[r2SCAN+rVV10] monoclinic GaCeRbSe4 (P2_1/m): cell volume per atom = 28.8 Å3/atom
[r2SCAN+rVV10] monoclinic AuAgSb4 (P2_1/c): cell volume per atom = 25.2 Å3/atom
[r2SCAN+rVV10] orthorhombic PdSrSb3 (Pbcm): cell volume per atom = 26.5 Å3/atom
[r2SCAN] monoclinic GaZnAg3 (C2/m): cell volume per atom = 17.4 Å3/atom
[r2SCAN+rVV10] tetragonal TaCs2At6 (I4/mmm): cell volume per atom = 45.3 Å3/atom
[r2SCAN+rVV10] orthorhombic Tl2NaSbS4 (Pmn2_1): cell volume per atom = 30.0 Å3/atom
[r2SCAN] Mg3IrSi3 (C2/m): cell volume per atom = 17.3 Å3/atom
[r2SCAN+rVV10] C4H10CaN8O6 (P-1): cell volume per atom = 9.0 Å3/atom